Computed values

Q: What does HSE06@PBE give for a (11-20)-oriented surface of CsNaCl2 (R-3m) (slab thickness = 8.9 Å)?
A: The ionization potential is 6.90 eV.